Simulation summary

When YCoH6 (R-3m) is calculated with PBEsol, the volume is 7.0 Å³ per atom.